At the DFT (r2SCAN) level, the (101) surface of MnSn2 (I4/mcm) (ending in Sn over Mn) shows a tensile surface stress averaged over directions of 0.8 N/m.

At the r2SCAN+U level, a random alloy of La2NiPt0.25Ti0.75O6 (P21/c) shows a mean nearest neighbour distances (Pt–O) of 2.02 Å and a mean nearest neighbour distances (Ti–O) of 1.96 Å.